Q: What does r²SCAN with HSE06 band edges give for Cd on the Ga site (Cd_Ga) in wurtzite gallium nitride?
A: The (0/1−) level relative to the valence band maximum is 0.79 eV and the (0/1−) level's depth below the conduction band minimum is 2.41 eV.
Experimentally, GaN (P63mc) has a defect level above the valence band of 0.5 eV (for Cd, acceptor, approximate, from broad PL band assuming conduction band to acceptor recombination, photoluminescence).

Task: estimate the r²SCAN with HSE06 band edges result for interstitial H in Ca2ZnO3 [Cmc21].
Answer: (1+/1−) level relative to the valence band maximum 3.27 eV and (1+/1−) level's depth below the conduction band minimum 0.80 eV